{"formula": "Ti3S4Te2", "sg": "C2/m", "case": "on the lattice of Hf3S4Te2", "xc": "EV93", "remark": "doubtful: the average over energy may be far from the value at the Fermi level itself, and can even change the other way", "near-Fermi-level density of states (DOS, window half-width ≈ 0.2 eV) [states/eV per atom]": 0.407}
{"formula": "Ni3Ir3Hf2", "sg": "Pmmm, #47", "xc": "r2SCAN", "cell volume per atom [Å^3/atom]": 14}
{"formula": "InTiF6", "sg": "R-3, #148", "xc": "PBEsol", "magnetization M [μB/atom]": 0.1}
{"formula": "InBa4", "sg": "I4/m, #87", "xc": "r2SCAN", "D_calc [g/cc]": 4.046, "⟨dNN⟩ [Å]": 3.612, "cell length a [Å]": 11.16, "c [Å]": 4.377, "mean distance d_avg of the 8 nearest atoms from the In site [Å]": 3.612}